Simulation summary

We ran ωB97M-V//ωB97X-D3(BJ) on the silyl-transfer reaction AlH(CH3)2 + SiHCl3 → AlH(SiCl3)(CH3) + CH4 in the gas phase and found that its Eckart tunneling factor at the highest transition state (100 °C) is 4, its Eckart tunneling factor at the highest transition state (200 °C) is 2.2, its Eckart tunneling factor at the highest transition state (300 °C) is 1.7 and its Eckart tunneling factor at the highest transition state (400 °C) is 1.4.

We ran LAK on r2SCAN geometries on an O atom (bonded to 3 In and 1 Zn at 2.09 to 2.14 Å) in amorphous ternary oxide containing indium and zinc in a mole ratio of 2 to 1 (no defects, quench #2) (remark: such values missed their lab check; a learned potential made the glass) and found that its quadrupole coupling C_Q of ¹⁷O is -2.46 MHz.